{"compound": "Zr2CN", "space_group": "R-3m", "method": "r2SCAN meta-GGA", "magnetic moment [μB per atom]": 0.0}
{"compound": "tetragonal RbAlTiO4", "space_group": "I-4", "method": "r2SCAN+rVV10", "magnetic moment [μB per atom]": 0.0}
{"compound": "columbite-type NiV2O6", "space_group": "Pbcn", "system": "(010) surface, slab: large", "method": "the study of adsorption in HSE06 (starting from r2SCAN's structures)", "adsorption energy of OH by HSE06 [eV]": 1.74}
{"compound": "hexagonal Mg2Fe3Ni9P7", "space_group": "P-6", "method": "r2SCAN meta-GGA", "density [g/cm³]": 6.40, "energy above competing phases [meV/atom]": -35, "cohesive energy [eV/atom]": 4.52, "states at Fermi level [per eV per atom]": 0.45}
{"compound": "MoO3", "space_group": "I23", "method": "r2SCAN+U", "shear modulus [GPa]": 32, "Young's modulus [GPa]": 76}
{"compound": "orthorhombic Ra2Ba2O(O2)3", "space_group": "Pmma", "method": "r2SCANh", "formation energy [eV per atom]": -2.1}
{"compound": "monoclinic TlCu6Pd25S14", "space_group": "Cm", "system": "(001) face", "method": "r2SCAN meta-GGA", "remark": "on the TlPd2 side of (001), next to Pd", "barrier to splitting adsorbed H2 in r2SCAN [eV]": 0.43, "transition-state energy for splitting H2 in r2SCAN [eV]": -0.06, "energy of H2's fragments side by side in r2SCAN [eV]": -0.07}
{"compound": "Al2Ge5O13", "space_group": "P-1", "method": "QSGW with the vertex", "band gap by QSGW with the vertex [eV]": 6.52, "least direct gap by QSGW with the vertex [eV]": 6.52}